Calculated properties

Compound; Symmetry; System; Method; Density of states within about 0.4 eV of the Fermi level [states/eV per atom]
cuprous telluride; C2/m, monoclinic; neutral missing copper atom (11-fold site), 24-atom supercell; HSEsol; 0.178